Computed values

Ge2SSe (P21/m) was studied in LDA, where its average electron effective mass equals 0.19 m₀.
TaNbO5 (P2_1/m, No. 11) (under biaxial strain of -4.5% in the (001) plane, other dimensions fixed) was studied in PBEsol, where its average electron effective mass equals 0.39 m₀.
RbPbI2Br (Pmmm, No. 47) was studied in PBEsol (remark: doubtful), where its average electron effective mass equals 0.48 m₀.
Within PBE, InScO3 (R3c, No. 161) is found to have an average electron effective mass of 0.40 m₀.